Task: estimate the HSE06-D3(BJ)//r2SCAN+rVV10 result for the etch step (*O)3SiH + HF(g) → (*O)3SiF + H2(g) (HF replacing H) on α-cristobalite SiO$_2$(101) slab terminated by 4.9 single Si–OH groups per nm² of surface (1.63 nm² cell) (remark: r2SCAN+rVV10 missed its lab check on barriers).
Answer: energy barrier from the adsorbed reactants to the transition state 1.87 eV, transition-state energy minus the sum of the isolated reactant energies 1.23 eV and E$_a$,rev (from adsorbed products) 2.61 eV

Task: estimate the r2SCAN+rVV10 result for the reaction ZnEt2 → ZnEt* + Et* (dissociative adsorption) on Mo(110) with a 0.5 ML p(2×1) O overlayer in threefold hollow sites (1.12 nm² cell) (remark: this method missed its lab check on barriers).
Answer: activation barrier from the adsorbed state 0.02 eV, ΔE‡ measured from the infinitely separated reactants -1.26 eV, barrier for the reverse reaction 0.63 eV and max(E$_j$ − E$_i$) over all states i and later states j of the reaction path 0.02 eV

Q: What does optB88-vdW//r2SCAN+rVV10 give for the reaction SiMe(NMe2)3 → C7H20N3Si* + H* (by C-H scission; SiMe(NMe2)3 = tris(dimethylamino)(methyl)silane) on bare Cu(111) (0.88 nm² cell) (remark: r2SCAN+rVV10 missed its lab check on barriers)?
A: The E$_a$ from the adsorbed state is 0.79 eV and the transition-state level, with the zero of energy at the separated reactants is 0.01 eV.

Task: estimate the r2SCAN+rVV10 result for the reaction C5H9O2* + H* → tBuCOOH at a full inhibitor layer of pivalic acid (bound by tBuCOOH + OH* → C5H9O2* + H2O; 3.3 per nm²) on amorphous HfO2 with 6.7 OH per nm² (1.19 nm² cell) (remark: this method missed its lab check on layers' densities and losses; from a constrained structure, not a true saddle; one patch of a glass that a learned potential made).
Answer: activation energy E$_a$ 0.87 eV

Task: estimate the rev-vdW-DF2//r2SCAN+rVV10 result for the reaction HfCl3* → HfCl2* + Cl* (further dissociation; following HfCl4 → HfCl3* + Cl*; the grafted Hf is bonded to two Ge of the surface) on bare Ge(100), with buckled dimers (p(2×2)) (1.28 nm² cell) (remark: not checked against measurements).
Answer: barrier height 1.51 eV

Q: What does HSE06-D3(BJ)//r2SCAN+rVV10 give for the reaction N-H* + MgCp2 → N-Mg(C5H5)* + CpH (first ligand exchange) on β-Si3N4(0001) with 6.0 NH2 and 6.0 NH per nm² (1.50 nm² cell) (remark: r2SCAN+rVV10 missed its lab check on barriers; a higher saddle may lie on the way)?
A: The activation barrier from the adsorbed state is 1.45 eV, the ΔE‡ measured from the infinitely separated reactants is 0.60 eV and the E$_a$,rev (from adsorbed products) is 0.30 eV.

Task: estimate the HSE06-D3(BJ)//r2SCAN+rVV10 result for the etch step (*Ge)2SiF2 → the surface without it + SiF2(g) (SiF2 leaving; once the site has reacted with 1 F2; Ge in place of two of the site's Si neighbours) on (2×1)-reconstructed Si(100) carrying one F on every dimer atom (1.18 nm² cell) (remark: r2SCAN+rVV10 missed its lab check on barriers; a higher saddle may lie on the way; the saddle covers only part of the step).
Answer: activation energy barrier 2.67 eV, reverse activation barrier relative to the adsorbed products 0.27 eV and overall barrier height with desorption, max(E$_j$ − E$_i$) for state j after state i 2.96 eV

Task: estimate the HSE06-D3(BJ)//r2SCAN+rVV10 result for the etch step (*Ge)(*Si)(*SiCl)GeCl + HCl(g) → (*Ge)(*SiCl)GeCl2 + *SiH (HCl breaking the Ge-Si back bond) on Si$_{0.5}$Ge$_{0.5}$(100)-2×1 with one Cl saturating the dangling bond of each dimer atom (at the Ge that starts bonded to Cl at 2.16, Si at 2.41, Si at 2.47 and Ge at 2.44 Å, whose 2.41 Å bond breaks, 1.22 nm² cell) (remark: r2SCAN+rVV10 missed its lab check on barriers; a higher saddle may lie on the way; a lower path may exist; one random arrangement of the alloy; other bonds change too).
Answer: energy barrier from the adsorbed reactants to the transition state 1.99 eV, transition-state energy minus the sum of the isolated reactant energies 1.82 eV and overall forward barrier (maximum energy rise between any two states in reaction order) 1.99 eV

Q: What does ωB97M-V//r2SCAN+rVV10 give for the reaction NH3(g) + C2H5* → NH2* + C2H6(g) (exchange with a surface group; the molecule's H atom bonds to the surface group's C atom, and the rest of the molecule stays on the surface) at a surface Ga atom on otherwise clean (11-20)-oriented GaN surface (a neighbouring N bears H, 1.14 nm² cell) (remark: not checked against measurements)?
A: The activation barrier from the adsorbed state is 2.00 eV, the ΔE‡ measured from the infinitely separated reactants is 0.56 eV and the E$_a$,rev (from adsorbed products) is 1.42 eV.

Q: What does RPBE//r2SCAN+rVV10 give for the reaction SiH2Cl2(g) → SiH2Cl* + Cl* (dissociative adsorption) at the two atoms of one dimer (bare Si and bare Si) on otherwise hydrogen-terminated silicon (001)-(2×1) with one gallium atom in the nearest equivalent top site not bonded to the reaction site (no H on Ga, 2.36 nm² cell) (remark: r2SCAN+rVV10 missed its lab check on barriers)?
A: The activation barrier from the adsorbed state is 0.06 eV, the ΔE‡ measured from the infinitely separated reactants is 0.20 eV, the barrier for the reverse reaction is 1.90 eV and the max(E$_j$ − E$_i$) over all states i and later states j of the reaction path is 0.20 eV.

Task: estimate the optB88-vdW//r2SCAN+rVV10 result for the reaction Ta(NtBu)(NMe2)3 → Ta(NtBu)(NMe2)2* + NMe2* (Ta(NtBu)(NMe2)3 = (tert-butylimido)tris(dimethylamido)tantalum) on bare Ru(0001) (1.01 nm² cell) (remark: r2SCAN+rVV10 missed its lab check on barriers; crowded by its periodic images).
Answer: E$_a$ from the adsorbed state 0.39 eV and transition-state level, with the zero of energy at the separated reactants -2.93 eV

Task: estimate the PBE0-D3(BJ) on r2SCAN+rVV10 geometries result for the reaction Si-C + HF → Si-F + H-C of one molecule with one Si-C bond in amorphous SiBCN with 8 at.% H (Si$_{28}$B$_{24}$N$_{54}$C$_8$H$_{10}$ model) (at one 1.82 Å bond picked for a low transition state, with the attacked Si bonded to 3 N and 1 C, and the leaving C to 1 B and 2 Si at angles of 106° and 133° to the bond) (remark: barely checked against measurements; the glass is a bond-switching model; other bonds change too; this glass's gap and easiest reactions may be those of defects; probably about 0.2 eV too low, to judge by coupled cluster on molecules; the attacked bond doesn't fully break).
Answer: E$_a$ (from the molecule's lowest state next to the bond) 0.29 eV

Task: estimate the optB88-vdW//r2SCAN+rVV10 result for the reaction BuCCH → C6H9* + H* (by C-H scission; BuCCH = 1-hexyne) on amorphous Al2O3 with 7.2 OH per nm² (1.11 nm² cell) (remark: r2SCAN+rVV10 missed its lab check on barriers; a lower path may exist; includes a surface proton's move; one patch of a glass that a learned potential made; the slab has a lower form).
Answer: E$_a$ from the adsorbed state 1.37 eV

Q: What does rev-vdW-DF2//r2SCAN+rVV10 give for the reaction Ru(dmbd)(CO)3 → Ru(dmbd)(CO)2* + CO* (Ru(dmbd)(CO)3 = tricarbonyl(2,3-dimethylbutadiene)ruthenium) at a full inhibitor layer of 3-hexyne (bound by hexyne → C6H9* + ½ H2; 2.8 per nm²) on pristine (100) surface of TiN (1.78 nm² cell) (remark: not checked against measurements; an unconfirmed saddle; its electronic state is in doubt)?
A: The E$_a$ from the adsorbed state is 2.32 eV.

Q: What does HSE06-D3(BJ)//r2SCAN+rVV10 give for the reaction O-ZnEt* → O-ZnH* + CH2=CH2 (β-hydride elimination; following O-H* + ZnEt2 → O-ZnEt* + C2H6; the grafted Zn is bonded to one O and one OH of the surface) on hydroxylated wurtzite ZnO(0001) with 5.6 bridging OH/nm² (1.08 nm² cell) (remark: not checked against measurements; the polar slab has an unscreened field)?
A: The barrier height is 1.84 eV and the E$_a$,rev (from adsorbed products) is 0.67 eV.

Q: What does r2SCAN+rVV10 give for the reaction SiH4(g) → SiH3* + H* (dissociative adsorption) at the two atoms of one dimer (bare As and bare As) on clean GaAs(001)(2×4)-β2 (the dimer is a top one, 2.55 nm² cell) (remark: this method missed its lab check on barriers; a lower path may exist)?
A: The activation barrier from the adsorbed state is 2.11 eV, the ΔE‡ measured from the infinitely separated reactants is 1.76 eV, the barrier for the reverse reaction is 1.17 eV and the max(E$_j$ − E$_i$) over all states i and later states j of the reaction path is 2.11 eV.